Calculated properties

CoSi2 (Fm-3m), P migration by the interstitial mechanism, at rest P takes a site of Co and pushes that atom out by PBEsol on rescaled r2SCAN geometries (remark: not checked against measurements; reaching this path from the most stable site may cost more) -> E_m (3D diffusion, without ZPE) 2.63 eV, migration energy E_m for three-dimensional diffusion including r2SCAN ZPE 2.63 eV
O-site vacancy in amorphous quaternary In–Ga–Zn–O, In:Ga:Zn = 2:3:1, avg. over sites by HISS + transition-state theory with r2SCAN prefactors (remark: a learned potential made the glass; not checked against measurements) -> log10 of the vacancy jump rate in Hz at 100 °C, lowest-barrier jump, charge state +2 3.5
amorphous indium gallium zinc oxide with an atomic ratio of In:Ga:Zn = 1:1:2, O atom (bonded to 1 In and 2 Ga; 3.35 Å from the defect) at an O vacancy holding one H (charge -1; as H on metal; the missing O was bonded to 1 Ga and 2 Zn; nearest metals Zn at 1.6 Å, Ga at 1.7 Å, Zn at 2.1 Å, Zn at 3.2 Å and Ga at 3.3 Å) by DFT (r2SCAN) (remark: not checked against measurements; a learned potential made the glass; it may ionize in a larger cell; metals trap two of the electrons, and in HSE06 such forms are almost never as stable as charge +1; without the cell's charged background, about 0.2 eV higher per unit of positive charge; with the core hole its sign may differ) -> initial-state O 1s binding energy relative to the average for oxygen in the defect-free film 0.20 eV, O 1s BE shift (initial state only, same atom, defective minus pristine) -0.32 eV
hydroxylated hexagonal La₂O₃(0001) (10.0 OH/nm²), C atom (in C2H6AlO; bonded to 3 H and C) of the adsorbed product of the step O-AlEt2* + H2O → O-AlEt(OH)* + C2H6 (earlier: AlEt3 monomer binds at O-H and loses Et as C2H6), θ = 0.83 nm⁻² by HSE06 ΔSCF on r2SCAN+rVV10 geometries (remark: its lab check passed, but had no case like this; one of several forms of this termination; the surface is metastable, as it has a lower form; the product may have lower forms; a little less sure, as it converged slowly) -> BE(C 1s) relative to E_vac of the surface prior to adsorption (single-line experimental calibration) 289.09 eV
hexagonal BN, Si–C complex (SiB–CB), at the measured lattice, charge +1, spin 1/2, about C1 symmetry, nucleus: N with 1 C at 1.34 Å, 1 B at 1.48 Å and 1 Si at 1.74 Å, 1.74 Å from the atom with the most spin by hybrid DFT (HSE06) -> smallest-magnitude principal value of the ¹⁴N hyperfine tensor 22.4 MHz, intermediate-magnitude principal value of the ¹⁴N hyperfine tensor 22.9 MHz, principal ¹⁴N hyperfine coupling constant of largest magnitude 29.7 MHz, core polarisation term of the ¹⁴N isotropic HFCC -1.28 MHz
borosilicate glass with four B to 15 Si (modelled as Si30B8O72), one HF molecule, at one cell's lowest site, centred 2.53 Å from the nearest atom of the undisturbed glass, closest contact H to O 1.62 Å by r2SCAN on r2SCAN+rVV10 geometries (remark: not checked against measurements; the glass is a bond-switching model) -> solution energy E_sol (gas-phase reference, negative = bound) -0.49 eV
Pd2Si (P-62m), In migration by the vacancy mechanism, on Pd's site, paired with a vacancy of Pd by DFT (r2SCAN) (remark: not checked against measurements; the host rearranges differently round the pair and the lone vacancy) -> binding energy of the solute–vacancy pair (positive values mean binding) 0.37 eV
cubic InP (F4̄3m, #216), substitutional Bi impurity at the In site (BiIn), μ_tot(q = +1) = 1 μB, μ_tot(q = 0) = 0 μB by hybrid DFT (HSE06) (remark: such values missed their lab check) -> relaxation energy in charge state +1, from the equilibrium geometry of charge state 0 0.15 eV, S_HR in charge state +1, from the geometry of charge state 0 6.2, effective vibrational quantum ħΩ at charge +1 along the generalized coordinate Q between charge states +1 and 0 22 meV, relaxation energy in charge state 0, from the equilibrium geometry of charge state +1 0.16 eV, S_HR in charge state 0, from the geometry of charge state +1 6.4, effective vibrational quantum ħΩ at charge 0 along the generalized coordinate Q between charge states +1 and 0 22 meV
amorphous Al2O3 on amorphous InGaZnO4, O atom (bonded to 3 Al at 1.73 to 1.93 Å; 2.2 Å from the defect's centre; 2.3 Å into the amorphous Al2O3 from the interface) at an O vacancy (charge +2; 0.4 Å into the amorphous Al2O3 from the interface) in a stack by r2SCAN ΔSCF on HSE06 geometries (remark: atoms' shifts narrowly missed their lab check; one small model of the interface; includes a wider rearrangement of the stack; an unsure alignment; atoms move off their sites) -> O 1s XPS peak shift toward higher binding energy from the average position inside the amorphous Al₂O₃ before the defect is introduced 0.65 eV
(0001) face of 4H-SiC with each surface silicon capped by a single OH group, band of the O-H stretch of hydrogen-bonded OH bonded to Si (the 2nd highest in wavenumber of 3 such; one mode per cell) at the reacting site after the step O-H* + Hf(NMe2)4 → O-Hf(NMe2)3* + HNMe2, cell area 1.0 nm² by r2SCAN+rVV10 (remark: not checked against measurements; an idealized termination; the product may have lower forms) -> IR intensity per cell with the field normal to the surface 170 km/mol
gas-phase insertion Ni(tmeda)Cl2 + SiF2 → Ni(SiClF2)(tmeda)Cl, tmeda: tetramethylethylenediamine by r2SCAN-D4//ωB97X-D3(BJ) (remark: the same calculation in ωB97M-V missed its lab check on activation energies; spin-contaminated) -> ΔH‡(298 K) relative to separated reactants on the singlet surface 11.9 kJ mol⁻¹
cubic MgO (Fm3̄m, #225), substitutional Mn impurity at the Mg site (MnMg), charge +1, spin 2, about D4h symmetry, nucleus: Mg with 6 O at 2.07 to 2.11 Å, 4.24 Å from the atom with the most spin, mean of 2 alike by PBEsol on HSE06 geometries -> ²⁵Mg NQCC -1.73 MHz, spin density integrated over the atom's Voronoi cell 0.007 electrons
cubic TaC (Fm3̄m, #225), interstitial Na atom (Naᵢ) by DFT (r2SCAN) -> Na Bader charge 0.68 e, μ(Na) 0 Bohr magnetons, trace of the relaxation volume tensor 17.9 Å³, nearest Na–C separation 2.06 Å, nearest Na–Ta separation 2.30 Å
amorphous InGaZnO₄, Ga atom (bonded to 4 O; 3.07 Å from the defect) at an O vacancy with one H 2.3 Å away (charge +1; as H on metal; the missing O was bonded to 1 In, 1 Ga and 2 Zn; the metals nearest to the vacant site are Ga at 2.0 Å, Zn at 2.2 Å, Zn at 2.4 Å, In at 3.0 Å and Ga at 3.1 Å) by HSE06 on r2SCAN geometries (remark: such values missed their lab check; a learned potential made the glass) -> ⁷¹Ga quadrupolar coupling constant C_Q -15.0 MHz
single Ru adatom at a B step (with a triangular microfacet) of Ru(0001), with Sn in every third edge site by transition-state theory on r2SCAN+rVV10 with PBEsol's prefactor (remark: this method missed its lab check on barriers; the program warned about an electronic state; functionals disagree on its spin; the slab's magnetism may be an artefact; the added element's arrangement is assumed; the prefactor is assumed, and may be tenfold off) -> push-out rate per path for descending the step at 25 °C 2e+06 s⁻¹, push-out rate per path for descending the step at 100 °C 3.6e+07 s⁻¹, push-out rate per path for descending the step at 250 °C 9.7e+08 s⁻¹, push-out rate per path for descending the step at 400 °C 6.1e+09 s⁻¹
NH₂/monoclinic WO₃(001) adsorption system, bare surface, molecular adsorption, coverage 0.92 nm⁻² by r2SCAN+rVV10 (remark: not checked against measurements) -> adsorption energy (negative if bound) -1.34 eV
C-for-Si substitution at the coincidence interface of O-terminated α-quartz SiO₂(0001) on tetragonal MoSi₂(110), substitutional solute on the Si sublattice at 1.8 Å from the interfacial plane, 1.59 nm² per solute, 9:7 supercell matching, rotation 19°, in-plane strain in SiO₂ of 4.4% and 4% by DFT (r2SCAN) (remark: not checked against measurements; an idealized interface, with no sites tried inside the SiO2; the partner has distorted) -> solute binding energy relative to a substitutional site in bulk MoSi₂, negative if bound -1.38 eV
Ge_2Si≡Ge• centre near the interface of SiO₂ on relaxed Si₀.₂₅Ge₀.₇₅(001), 0.5 Å into the Si0.25Ge0.75 from interface 2, total charge 0, reaction: Ge-H + H′2 → Ge-H′ + HH′ by RPBE + transition-state theory with a kT/h prefactor (remark: one path at one site in one model; the same calculation in HSE06 missed its lab check) -> log10 of the forward rate constant (s⁻¹) from the ZPE-corrected barrier at 125 °C -22.3, log10 of the forward rate constant (s⁻¹) from the ZPE-corrected barrier at 400 °C -7.7, log10(k_reverse [s⁻¹]) at 125 °C, incl. ZPE -11.1, log10(k_reverse [s⁻¹]) at 400 °C, incl. ZPE -1.1
α-cristobalite SiO2(101) with 4.9 single silanols per nm², band of the O-H stretch of hydrogen-bonded OH bonded to Ge (the higher in wavenumber of 2 such; one mode per cell) at the reacting site after the step Ge-O-H* + Hf(NMe2)4 → Ge-O-Hf(NMe2)3* + HNMe2 (earlier: GeCl4 binds at O-H and loses Cl as HCl, then H2O replaces the grafted group's Cl with OH, releasing HCl (three times)), 1.6 nm² cell by r2SCAN+rVV10 (remark: such values missed their lab check in r2SCAN+rVV10; the product may have lower forms) -> harmonic frequency ω 3407 1/cm, harmonic wavenumber with deuterium substituted for hydrogen 2482 1/cm
alpha-Al2O3 (R-3c), Zn on Al's site next to a vacancy of Al, charge -1, spin 3/2, about C1 symmetry, nucleus: O with 4 Al at 1.86 to 2.07 Å, 2.28 Å from the atom with the most spin by r2SCAN on HSE06 geometries (remark: the ground state is unsure; in a test radical the isotropic part was over 25% off the all-electron value) -> ¹⁷O isotropic hyperfine coupling constant -12.4 MHz, ¹⁷O anisotropic hfi parameter (A∥ − a)/2 -8.23 MHz
polar Pca2₁ Hf₀.₂₅Zr₀.₇₅O₂ containing Al on 6.25% of cation sites together with compensating O-site vacancies on 1.56% of O sites, stress-free, single Zr₂₃Hf₇Al₂O₆₃ special quasirandom structure, collective polarization reversal through the Pbcm intermediate with oxygen crossing the cation planes by DFT (r2SCAN) (remark: not checked against measurements) -> transition-state energy for polarization switching, relative to the initial polar state 146.3 meV per formula unit, energy of the switched state relative to the initial state, with the dopant sites unchanged 13.3 meV per formula unit, ferroelectric polarization P_s along c, half of the total reversal 2P_s 75.1 μC/cm2
product complex of the gas-phase ligand exchange Zr(N(CH3)2)4 + Al(CH3)3 → Zr(N(CH3)2)3(CH3) + Al(N(CH3)2)(CH3)2, total electron spin 0 by PW6B95-D3(BJ)//ωB97X-D3(BJ) (remark: not checked against measurements) -> ΔH(298 K) relative to separated reactants -152.2 kJ mol⁻¹
one Ga atom on free-standing monolayer 1H-MoTe2 with O in place of one Te of the upper face, where it lands from above, in a periodic sheet of 63 atoms by HSE06+rVV10 on r2SCAN+rVV10 geometries -> highest occupied level relative to vacuum on the atom side -4.70 eV, LUMO energy relative to the vacuum level on the atom's side -3.81 eV
gaseous AsCl2(NiPr2)⁻, doublet, anion of: dichloro(diisopropylamino)arsine by ωB97X-D3(BJ) -> As partial atomic charge (Hirshfeld) 0.21 e, Hirshfeld partial charge on each chlorine atom -0.46 e, q_Hirsh(NiPr₂) -0.28 e, Hirshfeld ρ_s(As) 0.75, Hirshfeld spin population per Cl atom 0.07, Hirshfeld-partitioned spin on the diisopropylamido ligand 0.11
C dangling bond (backed by three Si) with added OH near the interface of Al2O3 on 4H-SiC(0001), in the 4H-SiC, 1.1 Å away from interface 2 with Al₂O₃, C face (0001̄) by HISS (remark: one site in one model; the site was built around H, so may be tight; a lower structure may be missing; the passivant also bonds to other atoms; the passivant doesn't stay bonded at the defect; the defect moves or rebonds away from this site; its depth differs with its charge; not checked against measurements) -> OH-radical binding energy (bound if >0), q = +1 before and after binding 2.94 eV, binding energy (positive if bound) relative to a free OH radical (Fermi level at the VBM of 4H-SiC) 2.87 eV
interstitial H near the interface of amorphous Al2O3 on monolayer WSe2, 0.4 Å into the monolayer WSe2 from interface 2, bonded to 1 O at charge +1, bonded to 1 Al at charge -1 by HISS (remark: one site in one model; shallow levels aren't counted; includes a wider rearrangement of the stack; its depth differs with its charge) -> stable charge state with the Fermi level at the VBM of monolayer WSe₂ 1 e, most stable charge state for E_F at the CBM of single-layer WSe₂ -1 e
hydroxylated (1̄11) face of monoclinic-phase ZrO₂ bearing 4.5 bridging OH groups per square nanometer, C atom (in C12H10Co2O6; bonded to O and Co; one of 5 alike) of reacted dicobalt hexacarbonyl tert-butylacetylene (rearranged), θ = 0.75 nm⁻² by r2SCAN ΔSCF on r2SCAN+rVV10 geometries (remark: not checked against measurements; other products may be lower) -> initial-state part of the C 1s shift (relative to C bonded to O and Co in gaseous CCTBA, a mean over 6 such atoms) 0.33 eV
Ir(hfac)(CO)₂* → Ir(CF₃C(O)CC(CF₃)O)(CO)₂* + H* on Ir(111) + 5.0 O/nm², 1.61 nm² cell, hfac: hexafluoroacetylacetonate by harmonic transition-state theory on optB88-vdW//rev-vdW-DF2 (remark: the same calculation in rev-vdW-DF2 missed its lab check on clean surfaces' barriers; the barrier may be far too high, as the path may not begin at the reactant's lowest pose; may be too fast, as any rise to the separated fragments isn't counted) -> lg(k_fwd/s⁻¹) at 200 °C -1.2, lg(k_fwd/s⁻¹) at 300 °C 1.2, lg(k_fwd/s⁻¹) at 400 °C 3.0, log10(reaction probability per collision from the gas) at 300 °C, site blocking by the layer ignored 0.0
diamond-cubic Ge (Fd3̄m, #227), In-vacancy complex (VGe–InGe), at the measured lattice, charge -2, spin 1/2, about C2h symmetry, nucleus: Ge with 4 Ge at 2.44 to 2.45 Å, 4.13 Å from the atom with the most spin, mean of 4 alike, the higher in isotropic coupling's size of 2 such by PBEsol on HSE06 geometries (remark: probably depends on the cell's size; sensitive to the k-mesh; the isotropic part lacks core polarization) -> a_iso(⁷³Ge) -2.68 MHz, uniaxial part (A∥ − A_iso)/2 of the Ge-73 hyperfine tensor -0.85 MHz
orthorhombic MgZnO₂ (Pmc2₁) doped with W at 3.12% of the Mg sites, i.e. 6.6×10²⁰ W per cm³, ordered alloy, periodic neutral dopants, undoped r2SCAN lattice parameters, site sym. m, w/o SOC by DFT (r2SCAN) (remark: not checked against measurements; another form is close in energy, and other methods may prefer it) -> dopant-induced shift ΔE of the lowest-lying sublevel of the majority-spin valence-band edge -0.087 eV, share of the majority-spin VBM spectral weight carried by the lowest split level 31 %, ΔE_VBM (doped − undoped, 2nd-lowest sublevel, maj. spin) 0.032 eV, majority-spin spectral weight of the second-lowest level of the split valence band edge 57 %
zinc-blende GaAs (F4̄3m, #216), interstitial N atom (Nᵢ), μ_tot(q = 0) = 1 μB, μ_tot(q = -1) = 0 μB by hybrid DFT (HSE06) (remark: such values missed their lab check) -> relaxation energy in charge state 0, from the equilibrium geometry of charge state -1 0.38 eV, S_HR in charge state 0, from the geometry of charge state -1 40, effective vibrational quantum ħΩ at charge 0 along the generalized coordinate Q between charge states 0 and -1 9 meV, relaxation energy in charge state -1, from the equilibrium geometry of charge state 0 0.45 eV, S_HR in charge state -1, from the geometry of charge state 0 27, effective vibrational quantum ħΩ at charge -1 along the generalized coordinate Q between charge states 0 and -1 17 meV
Mn on a Si site at the Σ5 (210)[001] symmetric tilt grain boundary of CaF2-type NiSi₂, solute swapped for a Si atom 2.4 Å from the plane of the boundary, one per 1.30 nm² of boundary area by DFT (r2SCAN) (remark: not checked against measurements) -> solute binding energy relative to a substitutional site in bulk NiSi₂, negative if bound 0.09 eV